Calculated properties

Task: estimate the RPBE//rev-vdW-DF2 result for O₂ surface species on a Mo₃Si(110) slab with silicon termination (remark: the same calculation in rev-vdW-DF2 missed its lab check).
Answer: adsorbate binding energy (negative = attractive) -1.83 eV and E_form using H₂O gas and H₂ gas as references 2.89 eV

Task: estimate the optB88-vdW//rev-vdW-DF2 result for the SiCl₂ adsorbate on a tetragonal MoSi₂(112) slab with Si termination and a pre-existing N adlayer of 7.3 atoms nm⁻² (1.24 nm² cell) (remark: the same calculation in rev-vdW-DF2 missed its lab check on clean surfaces; the surface itself rearranges; the layer has a lower arrangement that the search missed; may include a further rebuilding of the surface).
Answer: adsorbate binding energy (negative = attractive) -1.91 eV and ΔE_ads relative to the clean surface (positive = weaker adsorption) 0.20 eV

Task: estimate the rev-vdW-DF2 result for CH₄ on CHC/Rh(111) at a precoverage of 4.0 CHC/nm² (1.01 nm² cell) (remark: this method missed its lab check on clean surfaces; the surface itself rearranges).
Answer: adsorbate binding energy (negative = attractive) -0.22 eV and ΔE_ads relative to the clean surface (positive = weaker adsorption) -0.08 eV

Q: What does ωB97M-V//r²SCAN+rVV10 give for 2,3-dimethyl-1,3-butadiene adsorbed on α-cristobalite SiO2(101) with 4.9 single silanols per nm² (coverage 0.61 per nm², intact) (remark: the same calculation in r2SCAN+rVV10 missed its lab check)?
A: The electronic adsorption energy ΔE_ads, exothermic negative is -0.61 eV.